Within r2SCAN meta-GGA, Au substituting for Si at the Σ5 (210)[001] symmetric tilt grain boundary in diamond-cubic Si (substituting on the most open Si site, charge 0, one solute atom per 0.99 nm²) (remark: not checked against measurements) is found to have a ΔE_seg (bulk Si substitutional reference, negative = exothermic segregation) of -0.37 eV.